Simulation summary

PET-OMAD-S (machine-learned potential) gives Mg5CdHg2Se8 in Cm an enthalpy of mixing ΔH$_{mix}$ from the R3m end members Cd$_{3}$HgSe$_{4}$ and Mg$_{3}$HgSe$_{4}$ of 0.907 meV per atom.
r2SCAN+D4 gives Mg2CdHgSe4 in Cm (remark: doubtful: it includes the strain energy of another functional's geometry) an enthalpy of mixing ΔH$_{mix}$ from the R3m end members Cd$_{3}$HgSe$_{4}$ and Mg$_{3}$HgSe$_{4}$ of 1.956 meV per atom.